HSE run on CaY₃ (space group P-6m2), Hf_Y (next to 12 Y), 1 of 27 replaced finished: substitutional energy = 0.43 eV